Simulation summary

Cd2(AsO4)F (space group C2/c) was studied in r²SCAN, where its elastic constant (C44) equals 33.4 GPa, its elastic constant (C55) equals 34.7 GPa, its elastic constant (C66) equals 24.1 GPa, its elastic constant (C15) equals -6.8 GPa, its elastic constant (C25) equals -3.1 GPa and its elastic constant (C35) equals 9.9 GPa.

SrPdGaSn (space group R3m) was studied in r²SCAN, where its elastic constant (C11) equals 109 GPa, its elastic constant (C12) equals 51.5 GPa, its elastic constant (C13) equals 39.5 GPa, its elastic constant (C33) equals 74.5 GPa, its elastic constant (C44) equals 28.8 GPa and its elastic constant (C14) equals -4.6 GPa.

ordered GeSe0.5S1.5 (space group Cm) was studied in r²SCAN+rVV10, where its elastic constant (C46) equals 2.2 GPa.

Within r²SCAN, PdZn2 (space group C2/c) is found to have an elastic constant (C46) of -9.1 GPa.

Within r²SCAN, InHf3F15 (space group R-3c) is found to have an elastic constant (C11) of 159 GPa, an elastic constant (C12) of 59.5 GPa, an elastic constant (C13) of 80.1 GPa, an elastic constant (C33) of 203 GPa, an elastic constant (C44) of 93.3 GPa and an elastic constant (C14) of 42.9 GPa.

Within r²SCAN, Ti2NbSn (space group Cmcm) is found to have an elastic constant (C44) of 52.4 GPa, an elastic constant (C55) of 46.9 GPa and an elastic constant (C66) of 66.7 GPa.

Within r²SCAN, BaSm2Ti3O10 (space group Cmcm) is found to have an elastic constant (C11) of 297 GPa, an elastic constant (C12) of 112 GPa, an elastic constant (C13) of 97.6 GPa, an elastic constant (C22) of 170 GPa, an elastic constant (C23) of 94.1 GPa and an elastic constant (C33) of 307 GPa.

Sr3Ga3Al (space group C2/m) was studied in r²SCAN, where its elastic constant (C11) equals 53.5 GPa, its elastic constant (C12) equals 32.6 GPa, its elastic constant (C13) equals 19.3 GPa, its elastic constant (C22) equals 63.2 GPa, its elastic constant (C23) equals 17.8 GPa and its elastic constant (C33) equals 82.7 GPa.